{"formula": "Ta₄NbMo₂C₇", "sg": "Cm, monoclinic", "case": "neutral carbon vacancy defect (next to 1 Mo, 2 Nb and 3 Ta), 42-atom cell, from the pure elements", "xc": "GAM", "remark": "doubtful: it includes the strain energy of another functional's geometry", "defect formation energy [eV]": -1.3}
{"formula": "Cu₈P", "sg": "I4/mmm, tetragonal", "xc": "PBEsol", "lowest zone-center optical phonon frequency (negative if imaginary) [1/cm]": 120.0}
{"formula": "Sr₂Ir₅Ge₄", "sg": "Fmmm, orthorhombic", "case": "neutral iridium vacancy defect (site 2 of 3), 33-atom cell", "xc": "r2SCAN", "density of states within about 0.4 eV of the Fermi energy [states/eV per atom]": 0.381}
{"formula": "LaInAl", "sg": "Pnma, orthorhombic", "case": "neutral indium-on-lanthanum antisite, 24-atom cell, from the pure elements", "xc": "r2SCAN+D3(BJ)+SOC", "remark": "doubtful: it includes the strain energy of another functional's geometry", "defect formation energy [eV]": 2.2}
{"formula": "NaIBr₃", "sg": "P-1, triclinic", "xc": "r2SCAN", "remark": "doubtful", "electron effective mass [m_0]": 1.53}
{"formula": "Sc₅Fe", "sg": "C2/m, monoclinic", "case": "(100) surface plane, 5.1 Å film", "xc": "r2SCAN", "workfunction [eV]": 3.3}
{"formula": "Pd3In2S2", "sg": "R-3m", "case": "N substituting for S, 1 in 8", "xc": "r2SCAN", "density of states within about 0.4 eV of the Fermi energy [states/eV per atom]": 0.395}
{"formula": "BaScSn", "sg": "P4/nmm, tetragonal", "xc": "MACE-MPA-0 (machine-learned potential)", "heat of formation [eV/atom]": -0.6}
{"formula": "CaAgAsO₄", "sg": "I-4, tetragonal", "xc": "rMS-RPBEl", "remark": "doubtful: it includes the strain energy of another functional's geometry", "heat of formation [eV/atom]": -1.5}
{"formula": "Co₂PtNi₂", "case": "film with its surfaces parallel to the (001) planes, about 8 Å thick ({110} on the underlying tetragonal axes), with Pd for the outermost Co", "xc": "PBEsol+DMFT", "largest paramagnetic-state d-shell local moment at long times [Bohr magnetons]": 1.279, "largest instantaneous d-electron local moment [Bohr magnetons]": 1.774, "m*/m_band": 2.543}
{"formula": "ScHf₃Al₈", "sg": "P3m1, trigonal", "case": "substitutional silicon on the aluminum site (site 3 of 4), 1 in 24", "xc": "r2SCAN+rVV10+SOC", "remark": "doubtful: it includes the strain energy of another functional's geometry", "substitution energy E_sub [eV]": 0.1}
{"formula": "Hf₃TiS₄Se₄", "sg": "P-3m1, trigonal", "case": "neutral selenium vacancy defect (next to 3 Ti), 36-atom cell", "xc": "optB88-vdW", "calculated energy gap between occupied and unoccupied states [eV]": 0.000}
{"formula": "CoCuAl", "sg": "P21/m", "xc": "r2SCAN", "minimum atomic pair distance r_min [Å]": 2.443}
{"formula": "Mg3In", "sg": "P63/mmc", "xc": "r2SCAN", "cell parameter a [Å]": 6.319, "lattice constant c [Å]": 5.133}
{"formula": "Ca₃Au₉Sn₂", "sg": "C2/m, monoclinic", "case": "(001) surface plane, 13.4 Å film", "xc": "PET-MAD-S 1.6 (machine-learned potential)", "surface energy [J/m^2]": 1.0}
{"formula": "Ga₃Al₂PAs₄", "sg": "P1, triclinic", "case": "neutral aluminum vacancy defect (next to 4 As), 30-atom cell", "xc": "r2SCAN", "mean outward relaxation of the nearest neighbours around the defect [Å]": -0.163, "largest atomic shift in the host crystal [Å]": 0.236}
{"formula": "Ti3In", "sg": "Pm-3m", "xc": "HSE06", "density of states within about 0.4 eV of the Fermi energy [states/eV per atom]": 0.856}
{"formula": "B2 WMo", "sg": "Pm-3m, cubic", "case": "neutral molybdenum vacancy defect, 32-atom cell, Mo-rich", "xc": "r2SCAN+SOC", "remark": "doubtful", "defect formation energy [eV]": 3.5}
{"formula": "ScGeNbO₆", "sg": "P4₂nm, tetragonal", "case": "neutral germanium-on-niobium antisite, 36-atom cell, from the pure elements", "xc": "HSE06", "remark": "doubtful: it includes the strain energy of another functional's geometry", "defect formation energy [eV]": 6.7}
{"formula": "Pb4Hf3TiO12", "sg": "Pm", "xc": "PBEsol", "heat of formation [eV/atom]": -2.5}
{"formula": "Ru₅Ni", "sg": "R32, rhombohedral", "case": "(10-10) surface plane, 6.6 Å film", "xc": "PBEsol", "surface energy [J/m^2]": 3.5}
{"formula": "TiCo", "sg": "Cmcm, orthorhombic", "experiment": "TiCo (Pm-3m): band gap 0 eV (a metal, no gap)", "xc": "HSE06", "calculated energy gap [eV]": 0.0}
{"formula": "Cs4Tl4Te4SeS", "sg": "P-1", "xc": "PET-OMAD-S (machine-learned potential)", "Debye temperature from elastic constants [K]": 74.65}
{"formula": "W₂Co₃Pt₄", "sg": "C2/m, monoclinic", "case": "(100) surface plane, 12.1 Å film", "xc": "PBEsol", "surface energy [J/m^2]": 3.1}